First-principles data

Compound & System & Method & Remark & Result \\
\hline
(101) face of α-cristobalite (SiO$_{2}$) bearing 4.9 single silanol groups per square nanometer & reaction Ru(tmm)(CO)3 → Ru(tmm)(CO)2* + CO (Ru(tmm)(CO)3 = tricarbonyl(trimethylenemethane)ruthenium), surface cell area 1.63 nm² & rev-vdW-DF2//r2SCAN+rVV10 & r2SCAN+rVV10 missed its lab check on barriers; a lower path may exist & ΔE‡ (from the adsorbed state) 1.69 eV; ΔE‡ relative to the separated reactants 1.20 eV \\
clean (100)-oriented TiN surface & reaction CH3O3S* → CH3O2S* + O* at a full inhibitor layer of methanesulfonic acid (bound by MeSO3H → CH3SO3* + ½ H2; 5.6 per nm²), surface cell area 1.78 nm² & transition-state theory on r2SCAN+rVV10 & this method missed its lab check on layers' densities and losses; the products may lie far above their lowest places; with estimated vibrations & log10 of the rate constant of the reverse reaction in s⁻¹ at 250 °C 10.0 \\
amorphous HfO$_{2}$ film surface with an areal OH density of 6.7/nm² & reaction O-H* + HfCpCl3 → O-HfCl3* + CpH (HfCpCl3 = trichloro(cyclopentadienyl)hafnium) at a full inhibitor layer of (dimethylamino)trimethylsilane (bound by SiMe3(NMe2) + H* → SiC3H9* + C2H7N; 2.5 per nm²), A = 1.19 nm², P = 10 Pa & transition-state theory on HSE06-D3(BJ)//r2SCAN+rVV10 & not checked against measurements; one patch of a glass that a learned potential made; with estimated vibrations & log10 of the net rate per site in s⁻¹ at 150 °C, ignoring competing reactions -13.1; log10 of the net rate per site in s⁻¹ at 250 °C, ignoring competing reactions -11.2; log10 of the net rate per site in s⁻¹ at 350 °C, ignoring competing reactions -9.9 \\
(110) face of tungsten with a half monolayer of atomic oxygen adsorbed in threefold hollow positions (2×1 periodicity) & reaction HfCl4 → HfCl3* + Cl* at a full inhibitor layer of aniline (bound by aniline → C6H6N* + ½ H2; 3.5 per nm²), A = 1.70 nm², P = 10 Pa & transition-state theory on rev-vdW-DF2//r2SCAN+rVV10 & not checked against measurements; the product can fall back, so it assumes a further step that takes 1 s; the top may be a constrained point on the way into the layer; with estimated vibrations & log10 of the net rate per site in s⁻¹ at 150 °C, ignoring competing reactions -24.4; log10 of the net rate per site in s⁻¹ at 250 °C, ignoring competing reactions -22.3; log10 of the net rate per site in s⁻¹ at 350 °C, ignoring competing reactions -20.8 \\